First-principles data

| crystal | symmetry | method | remark | energy of mixing from GaGeSe and GaSnSe in the R-3m structure [meV/atom] |
|---|---|---|---|---|
| Ga2SnGeSe2 | #8 | HISS | doubtful: it includes the strain energy of another functional's geometry | -7.421 |